First-principles data

IrPt2 in Cmcm by r²SCAN → B<sub>0</sub> 304 GPa
cubic SrSi<sub>2</sub> by r²SCAN → B<sub>0</sub> 64 GPa [experiment: bulk modulus = 50.3 GPa (SrSi2 type)]
Ti2Ni3Zn in P-3m1 by r²SCAN → B<sub>0</sub> 173 GPa
hexagonal C3 F1 La2 Na1 O9 in P-6m2, hexagonal by r²SCAN → B<sub>0</sub> 98 GPa
tetragonal Co1 Zn3 in I4/mmm, tetragonal by r²SCAN → B<sub>0</sub> 131 GPa
monoclinic O6 Sr3 Te1 in P2<sub>1</sub>/c, monoclinic by r²SCAN → B<sub>0</sub> 113 GPa
tetragonal Cu3 Li1 in I4/mmm, tetragonal by r²SCAN → B<sub>0</sub> 108 GPa
monoclinic As1 P3 Sn2 Zn2 in C2, monoclinic by r²SCAN → B<sub>0</sub> 71 GPa